RbWCl6 (R-3m) was studied in r2SCAN+rVV10 (remark: doubtful: the cells may be in different spin or electronic states, so their differences needn't come from the stated change), where its density of states N(E) averaged over approximately E_F ± 0.4 eV equals 0.887 states/eV per atom.
Pb substituting for Ni in HfNi2Si2 (I4/mmm) (25% Pb) was studied in MN12-SX, where its density of states N(E) averaged over approximately E_F ± 0.4 eV equals 0.221 states/eV per atom.
Neutral antisite Nb on the Ti sublattice (site 2 of 3) in NbTi5C6 (P2/m) (supercell of 24 atoms) was studied in r2SCAN+SOC, where its density of states N(E) averaged over approximately E_F ± 0.4 eV equals 0.233 states/eV per atom.
Within GGA-PBEsol, In substituting for Mg in BaCa2Mg (P4/mmm) (1 in 8) is found to have a density of states N(E) averaged over approximately E_F ± 0.4 eV of 1.226 states/eV per atom.
Within r²SCAN, Si on the P site in CsGaP (Immm) (1-in-10 replacement) is found to have a density of states N(E) averaged over approximately E_F ± 0.4 eV of 0.236 states/eV per atom.
Within LDA, MgAg5Ga6 (C2/m) is found to have a density of states N(E) averaged over approximately E_F ± 0.4 eV of 0.322 states/eV per atom.
Within HSE, Sr2MgRh4As3 (C222) is found to have a density of states N(E) averaged over approximately E_F ± 0.4 eV of 0.412 states/eV per atom.
Within WC, neutral antisite Sc on the Ni sublattice in Sc2NiZn3 (R-3m) (supercell of 24 atoms) is found to have a density of states N(E) averaged over approximately E_F ± 0.4 eV of 0.825 states/eV per atom.
Ti2As (Pnma) was studied in optB88-vdW, where its density of states N(E) averaged over approximately E_F ± 0.4 eV equals 0.849 states/eV per atom.
Within HSE, Ni on the Pt site (11-fold site) in LaPt6Ge3Si (P-6m2) (1-in-18 replacement) is found to have a density of states N(E) averaged over approximately E_F ± 0.4 eV of 0.297 states/eV per atom.
Within GGA-PBEsol, PdInPb (Ima2) is found to have a density of states N(E) averaged over approximately E_F ± 0.4 eV of 0.385 states/eV per atom, a polycrystalline shear modulus in the Voigt-Reuss-Hill approximation of 30.78 GPa, a Young's modulus (Voigt–Reuss–Hill average) of 82.53 GPa, a highest Gamma-point phonon wavenumber of the calculated cell of 184.6 cm⁻¹, an excess enthalpy over a mechanical mixture of I4/mcm PdIn2 and I4/mcm PdPb2 of 2.889 meV/atom and a ν_VRH of 0.341.
Within GGA-PBEsol, La2AgCu3 (Fmmm) is found to have a density of states N(E) averaged over approximately E_F ± 0.4 eV of 0.674 states/eV per atom.
Within HSE, neutral interstitial C in NbW3Al2N6 (P1) (supercell of 36 atoms) is found to have a density of states N(E) averaged over approximately E_F ± 0.4 eV of 0.149 states/eV per atom.
Fe4GaGe3 (R3) was studied in GGA-PBEsol, where its density of states N(E) averaged over approximately E_F ± 0.4 eV equals 0.853 states/eV per atom, its spin polarisation in the vicinity of the Fermi level equals -53.35 % and its largest on-site spin moment equals 1.408 μ_B.
Mn3GaN (R-3m) was studied in GGA-PBEsol (remark: doubtful: the average over energy may be far from the value at the Fermi level itself, and can even change the other way), where its density of states N(E) averaged over approximately E_F ± 0.4 eV equals 0.768 states/eV per atom and its spin polarisation in the vicinity of the Fermi level equals -14.83 %.
Mg2InGa (P4/mmm) was studied in HISS, where its density of states N(E) averaged over approximately E_F ± 0.4 eV equals 0.329 states/eV per atom.